DFT results

With r2SCAN+rVV10, we obtain for Rb₂PbCrBr₆ in P1̄ a ferromagnetic stabilization energy relative to the lowest competing magnetic order of -2.8 meV per magnetic atom.
Calculations on β-MnO₂ in P4₂/mnm with r2SCAN+U yield a ferromagnetic stabilization energy relative to the lowest competing magnetic order of -30.3 meV per magnetic atom.
With DFT (r2SCAN), we obtain for FeBe3 in R-3m a ferromagnetic stabilization energy relative to the lowest competing magnetic order of 37 meV per magnetic atom.
With DFT (PBE), we obtain for Li₂EuSiO₄ in I4̄2m a ferromagnetic stabilization energy relative to the lowest competing magnetic order of 2 meV per magnetic atom.
Calculations on LiMnH₂F₆ in P1̄ with r2SCAN+rVV10 (remark: the magnetic order is undecided) yield a ferromagnetic stabilization energy relative to the lowest competing magnetic order of 0.0 meV per magnetic atom.
Calculations on Fe4F13 in C2/m with r2SCAN+U yield a ferromagnetic stabilization energy relative to the lowest competing magnetic order of -101.9 meV per magnetic atom.
With DFT (r2SCAN), we obtain for SrIrO3 in R-3c a ferromagnetic stabilization energy relative to the lowest competing magnetic order of 27 meV per magnetic atom.
Calculations on Ca₄Eu₂Mg₃ in I4/mcm with DFT (PBE) yield a ferromagnetic stabilization energy relative to the lowest competing magnetic order of 4 meV per magnetic atom.
With r2SCAN+U, we obtain for Ba₅Mo₂Tc₂O₁₅ in P3̄m1 a ferromagnetic stabilization energy relative to the lowest competing magnetic order of -234 meV per magnetic atom.
Calculations on CoTaO4 in I41md with r2SCAN+U yield a ferromagnetic stabilization energy relative to the lowest competing magnetic order of -74 meV per magnetic atom.
With r2SCAN+U, we obtain for FeTiO3 in P1 (remark: the magnetic order is undecided) a ferromagnetic stabilization energy relative to the lowest competing magnetic order of -22 meV per magnetic atom.
Calculations on Li₂Mn₃B₂O₇ in Cc with DFT (r2SCAN) yield a ferromagnetic stabilization energy relative to the lowest competing magnetic order of -173 meV per magnetic atom.